DFT results

We ran HSE06 on Ni on the Zr site in monoclinic ZrO2 (charge +1, spin 1/2, about C1 symmetry, nucleus: Zr with 7 O at 2.04 to 2.26 Å, 4.23 Å from the atom with the most spin) (remark: not checked against measurements; a lower, rearranged state exists) and found that its quadrupole interaction constant eQV_zz/h for zirconium-91 is -30.2 MHz and its ηQ is 0.59.
We ran PBEsol on HSE06 geometries on Rh on the Hf site in ordered Hf0.5Zr0.5O2 in Pc, monoclinic (polar orthorhombic phase, Hf and Zr in alternate (001) planes, charge 0, spin 1/2, about C1 symmetry, nucleus: Zr with 7 O at 2.06 to 2.29 Å, 3.62 Å from the atom with the most spin) (remark: not checked against measurements) and found that its quadrupole interaction constant eQV_zz/h for zirconium-91 is 16.2 MHz.
When a missing Zr atom in zircon-type ZrSiO4 (charge -1, spin 1/2, about C1 symmetry, nucleus: Zr with 8 O at 2.11 to 2.29 Å, 4.22 Å from the atom with the most spin) is calculated with PBEsol on HSE06 geometries (remark: this charge is never the stable one; the state is in doubt), the quadrupole interaction constant eQV_zz/h for zirconium-91 is -20.7 MHz and the net spin within the atom's Voronoi cell is 0.000 electrons.